the reaction Mo(CH2CHCH2)Cp(CO)2* → Mo(cyclo[CCHCHCHCH])(CH2CHCH2)(CO)2* + H* on Mo(110) precovered with 11.4 O per nm², 1.75 nm² cell
functional: harmonic transition-state theory on rev-vdW-DF2
remark: this method missed its lab check on clean surfaces' barriers; the layer rearranges into a higher form than its reference, and a lower one may exist; the layer has a lower arrangement that the search missed; may be too fast, as any rise to the separated fragments isn't counted
log10 of the forward rate constant in s⁻¹ at 200 °C: -6.1
log10 of the forward rate constant in s⁻¹ at 300 °C: -2.8
log10 of the forward rate constant in s⁻¹ at 400 °C: -0.5